We ran optB88-vdW//rev-vdW-DF2 on the AlH3Cl* + NiCl* → AlH2Cl* + NiHCl* step on the (110) surface of NiAl with mixed Al/Ni termination (remark: this method puts whole depositions too far uphill) and found that its reaction energy E_rxn, non-interacting separate adsorbates is -0.22 eV.
We ran HSE06 on r²SCAN geometries on an O atom (bonded to 1 In, 1 Ga and 2 Zn; 3.17 Å from the defect) at interstitial H (charge +1; as a hydroxyl; nearest metals Zn at 2.4 Å, Zn at 2.4 Å, Ga at 2.7 Å, In at 2.9 Å and Zn at 3.4 Å) in amorphous InGaZnO4 of low density (4.75 g/cm³) (remark: such values missed their lab check; a learned potential made the glass) and found that its ¹⁷O QCC (C_Q) is 2.53 MHz.
We ran optB88-vdW//rev-vdW-DF2 on CHNH2* → NH2* + CH* on the Si-terminated ZrSi2(021) surface (c < a < b) (remark: not checked against measurements) and found that its reaction energy E_rxn, non-interacting separate adsorbates is -1.47 eV.
We ran HSE06 hybrid DFT on N(O)–Al(Hf) in monoclinic hafnium oxide (charge -1, spin 1/2, on the O site with 3 Hf at a mean 2.08 Å, about C1 symmetry, nucleus: Al with 5 O at 1.85 to 2.12 Å and 1 N at 1.99 Å, part of the defect, 1.99 Å from the atom with the most spin) (remark: this charge is never the stable one; the isotropic part lacks core polarization) and found that its isotropic component of the aluminum-27 hyperfine interaction is -34.5 MHz and its axial hyperfine coupling constant b of ²⁷Al with A∥ = a + 2b is 0.60 MHz.
We ran GGA-PBEsol on the band of the antisymmetric Ru-O stretch of O bonded to three Ru (4 modes per cell) at the reacting site after the step O2 → O* + O* (O2 dissociates at its O-O bond) on clean (0001) surface of ruthenium (1.0 nm² per periodic cell) (remark: such values missed their lab check in r2SCAN+rVV10; the product may have lower forms) and found that its intensity-weighted harmonic frequency ΣI_iω_i/ΣI_i is 426 1/cm.
We ran HSE06 hybrid DFT on interstitial Co in 4H-SiC [P63mc] (4H polytype, charge +1, spin 1, about C3v symmetry, nucleus: C with 4 Si at 1.88 to 1.90 Å, 5.01 Å from the atom with the most spin, mean of 6 alike) and found that its A(¹³C) principal value (smallest in magnitude) is 1.17 MHz, its middle principal component of the carbon-13 HFC tensor (ordered by magnitude) is 1.25 MHz, its largest-magnitude principal value of the ¹³C hyperfine tensor is 1.81 MHz and its core contribution to A_iso(¹³C) is -0.05 MHz.
When Cr on Si's site in MoSi2 [I4/mmm] is calculated with RPBE, the m_loc(Cr defect), sign relative to the total moment of the cell is 2.62 μB.
When N interstitial at the Σ3 (112)[1-10] symmetric tilt grain boundary in CsCl-type RhAl (ground-state solute position, one solute per 0.87 nm² of boundary) is calculated with r2SCAN meta-GGA, the distance from the N solute to the nearest Al atom is 1.88 angstrom, the distance from the N solute to the nearest Rh atom is 2.07 angstrom, the Bader charge of the nitrogen solute is -2.04 e and the Voronoi cell volume of the N solute is 8.7 Å3.